Simulation summary

With rigid-ion Morse (force field), we obtain for Mg$_{2}$SiO$_{4}$ (P-3m1, No. 164) ((10-10) plane strained biaxially by -3%) a lowest optical phonon at the zone centre (negative if imaginary) of 111.6 cm⁻¹.